## Ta3Ba2NaO9 (space group P-3m1), neutral Ba vacancy, pure-element reservoirs, 30-atom supercell
DFT (PBEsol) results
remark: doubtful
ΔEf: 2.80 eV

## Co3CsO6 (100) surface (space group C2/m), t_film = 9.4 Å
HISS results
remark: doubtful: this k-mesh is coarse for a metal
electron affinity χ: 4.51 eV

## Mg2NaKP2 (space group P4mm), neutral P vacancy (site 1 of 2), 24 atoms per supercell
HSE06 hybrid DFT results
remark: doubtful: the k-mesh, or the interpolation on it, may be too coarse
computed widest band gap in the vicinity of the Fermi level: 0.804 eV
net spin magnetic moment per cell: 0.500 μ_B
highest spin moment of any atom: 0.011 μ_B

## CoAg2ScF7 (space group Imma), Ca replacing Sc, substituted fraction x = 1/4
r2SCAN meta-GGA results
remark: not the ground state
cell parameter a: 7.483 angstrom
lattice parameter b: 10.69 angstrom
unit-cell parameter c: 7.735 angstrom
mean dopant–neighbour distance over the 6 closest atoms: 2.248 angstrom